| Crystal | Symmetry | Theory | Result |
|---|---|---|---|
| TbFe₂Al | P-3m1 | r2SCAN | volume 17 Å³ per atom |
| Ba₆PtTi₅O₁₈ | P3m1 | r2SCAN | net magnetic moment 0.0 μB per atom |